First-principles data

When a Si vacancy neighboring a P-for-Si substitution in 3C-SiC (F-43m) (3C polytype, charge -1, spin 1, about Cs symmetry, nucleus: Si with 4 C at 1.83 to 1.91 Å, 3.66 Å from the atom with the most spin, mean of 2 alike) is calculated with r2SCAN on HSE06 geometries, the local spin population from Voronoi analysis is 0.007 electrons.

We ran HSE on interstitial H neighboring a La-for-Hf substitution in HfO2 (Pca21) (charge +1, spin 1/2, about C1 symmetry, nucleus: Hf with 7 O at 2.02 to 2.24 Å, 2.11 Å from the atom with the most spin) (remark: a lower, rearranged state exists; the electron may be partly the host's own) and found that its local spin population from Voronoi analysis is -0.012 electrons, its l = 0 projected spin population in the atom's PAW sphere is -0.001 electrons and its N_d↑ − N_d↓ in the atom's PAW sphere is -0.011 electrons.

When interstitial Ni neighboring substitutional Ga in c-Si (charge 0, spin 1/2, about Cs symmetry, nucleus: Si with 4 Si at 2.34 to 2.36 Å, 4.47 Å from the atom with the most spin, mean of 2 alike) is calculated with DD-PBE0 on HSE06 geometries, the local spin population from Voronoi analysis is 0.021 electrons.

When interstitial Ti in diamond-cubic Ge (Fd-3m) (at the measured lattice, charge +1, spin 3/2, about Td symmetry, nucleus: Ge with 4 Ge at 2.45 Å, 6.33 Å from the atom with the most spin, mean of 24 alike) is calculated with HSE, the local spin population from Voronoi analysis is 0.004 electrons and the PAW-sphere p spin population of the atom is 0.001 electrons.

We ran HSE on a Sc-for-Al substitution neighboring a Li-for-Al substitution in wurtzite AlN (charge 0, spin 1, about Cs symmetry, nucleus: Sc with 5 N at 2.02 to 2.88 Å, part of the defect, 4.42 Å from the atom with the most spin) and found that its local spin population from Voronoi analysis is 0.007 electrons, its PAW-sphere p spin population of the atom is 0.003 electrons and its N_d↑ − N_d↓ in the atom's PAW sphere is 0.007 electrons.

We ran PBEsol on HSE06 geometries on an Au-for-Hf substitution in ordered Hf0.5Zr0.5O2 (Pc) (polar orthorhombic phase, Hf and Zr in alternate (001) planes, charge -2, spin 1/2, about C1 symmetry, nucleus: Zr with 7 O at 2.05 to 2.23 Å, 3.44 Å from the atom with the most spin) and found that its local spin population from Voronoi analysis is 0.001 electrons.

We ran DD-PBE0 on HSE06 geometries on an In-for-Zn substitution neighboring a Cu-for-Zn substitution in wurtzite ZnO (charge +1, spin 1/2, about C1 symmetry, nucleus: Cu with 4 O at 1.91 to 2.14 Å, part of the defect and with the most spin) and found that its local spin population from Voronoi analysis is 0.780 electrons.

We ran PBEsol on HSE06 geometries on a S-for-P substitution neighboring an O-for-P substitution in zinc-blende InP (F-43m) (charge +1, spin 1/2, about Cs symmetry, nucleus: In with 1 O at 2.30 Å and 3 P at 2.57 to 2.59 Å, 3.74 Å from the atom with the most spin, mean of 2 alike) (remark: this charge is never the stable one) and found that its local spin population from Voronoi analysis is 0.066 electrons.

When Co on Sn's site in rutile SnO2 (P42/mnm) (charge -1, spin 2, about D2h symmetry, nucleus: Sn with 6 O at 2.04 to 2.09 Å, 3.15 Å from the atom with the most spin, mean of 2 alike) is calculated with PBEsol on HSE06 geometries, the local spin population from Voronoi analysis is 0.000 electrons.

We ran HSE on a P antisite on the Ga site in zinc-blende GaP (F-43m) (charge -1, spin 1/2, about C3v symmetry, nucleus: Ga with 4 P at 2.36 Å, 7.77 Å from the atom with the most spin, mean of 6 alike) and found that its local spin population from Voronoi analysis is 0.006 electrons, its l = 0 projected spin population in the atom's PAW sphere is 0.003 electrons and its PAW-sphere p spin population of the atom is 0.002 electrons.

We ran PBEsol on HSE06 geometries on a Tc-for-Al substitution in alpha-Al2O3 (R-3c) (charge +2, spin 1, about C1 symmetry, nucleus: Tc with 6 O at 1.85 to 1.99 Å, part of the defect and with the most spin) and found that its local spin population from Voronoi analysis is 1.421 electrons.

We ran HSE on a N-for-O substitution neighboring an Al-for-Si substitution in hafnon (HfSiO4) (charge +3, spin 1/2, about C1 symmetry, nucleus: Si with 4 O at 1.62 to 1.64 Å, 3.02 Å from the atom with the most spin) and found that its local spin population from Voronoi analysis is 0.001 electrons.

When a Si-for-In substitution neighboring a Mo-for-In substitution in cubic In2O3 (charge +2, spin 1, on the In site with 6 O at a mean 2.19 Å and the In site with 6 O at a mean 2.19 Å, about C1 symmetry, nucleus: Si with 4 O at 1.68 to 1.70 Å, part of the defect, 3.38 Å from the atom with the most spin) is calculated with HSE, the local spin population from Voronoi analysis is 0.002 electrons, the l = 0 projected spin population in the atom's PAW sphere is 0.001 electrons and the PAW-sphere p spin population of the atom is 0.001 electrons.

When an O vacancy neighboring a Na-for-Mg substitution in rock-salt MgO (charge 0, spin 1/2, about C4v symmetry, nucleus: O with 6 Mg at 2.09 to 2.13 Å, 2.09 Å from the atom with the most spin, mean of 4 alike) is calculated with r2SCAN on HSE06 geometries, the local spin population from Voronoi analysis is 0.023 electrons.

We ran HSE on a W-for-Ga substitution in hexagonal GaN (charge +1, spin 1, about C3v symmetry, nucleus: W with 4 N at 1.98 to 2.03 Å, part of the defect and with the most spin) and found that its local spin population from Voronoi analysis is 1.455 electrons, its l = 0 projected spin population in the atom's PAW sphere is 0.098 electrons, its PAW-sphere p spin population of the atom is 0.001 electrons, its N_d↑ − N_d↓ in the atom's PAW sphere is 1.363 electrons and its atomic f spin population ρ_f (PAW sphere) is -0.001 electrons.

We ran DD-PBE0 on HSE06 geometries on N on C's site next to Si on C's site in C (Fd-3m) (charge 0, spin 1/2, about Cs symmetry, nucleus: Si with 1 N at 1.65 Å and 3 C at 1.73 to 1.74 Å, part of the defect, 2.7 Å from the atom with the most spin) and found that its local spin population from Voronoi analysis is 0.004 electrons.